Calculated properties

Task: estimate the TASK result for an extra hydrogen atom in an interstitial position near the boundary between Al2O3 (amorphous) and MoS2 (monolayer) (at a depth of 0.1 Å inside the single-layer MoS2 measured from interface 2, with 1 O bond(s) in the +1 charge state and 1 Al bond(s) in the -1 charge state) (remark: one site in one model; one charge is only metastable; includes a wider rearrangement of the stack; not converged with the cell's size; its depth differs with its charge; the same calculation in HSE06 missed its lab check).
Answer: E(+1/0) − E_v, 1L-MoS2 4.02 eV

Q: What does HSE06+D3(BJ) give for a complex of one sulfur vacancy and 2 fluorine atoms near the interface of amorphous HfO2 on single-layer MoS2 (at a depth of 1.5 Å in single-layer MoS2 from interface 1) (remark: one site in one model; this method missed its lab check)?
A: The E(0/-1) − E_v, 1L-MoS2 is 1.42 eV.

Q: What does TASK give for an O vacancy near the interface between amorphous SiO2 and monolayer MoS2, SiO2 on top (d = 3.5 Å from interface 2 into a-SiO2, local coordination 2 × Si) (remark: one site in one model; a metastable level in HSE06; includes a wider rearrangement of the stack; not converged with the cell's size; the same calculation in HSE06 missed its lab check)?
A: The E(+2/+1) − E_v, 1L-MoS2 is 0.62 eV.